Crystal; Symmetry; Case; Theory; Result
C15 TiCo2; Fd-3m; V substituting for Ti, 1 in 8; WC; "near-Fermi-level density of states (DOS, window half-width ≈ 0.4 eV) 1.431 states/eV per atom; max. atomic spin moment ms 0.004 μ_B"
rhombohedral NiPtHf₂Ge₂; R3m; -; PBEsol; elastic-constant Debye temperature TD 318.5 K